First-principles data

ordered Cs$_{0.5}$Rb$_{0.5}$Pb (I4$_1$/acd, No. 142), temperature: 300 | r2SCAN+rVV10 | c-axis κ$_{lat}$ at 300 K from first-principles Boltzmann transport (r²SCAN) 0.24 W/mK
claudetite (As2O3) (P21/c), temperature: 300 | r2SCAN+rVV10 | c-axis κ$_{lat}$ at 300 K from first-principles Boltzmann transport (r²SCAN) 3.55 W/mK